First-principles data

* alpha-cristobalite SiO2 (101) surface carrying 4.9 × 10¹⁴ single silanols/cm², band of the Si-O stretch of OH bonded to Si (mixed with the motion of the slab's own bonds; the lower in wavenumber of 2 such; 2 modes per cell) at the reacting site before the step O-HfCl3* + O → O-HfOCl2* + Cl (earlier: HfCl4 binds at O-H and loses Cl as HCl), 1.6 nm² cell: DFT-PBEsol (remark: not checked against measurements; rough, from few k-points) IR intensity per cell summed over both in-plane directions 170 km/mol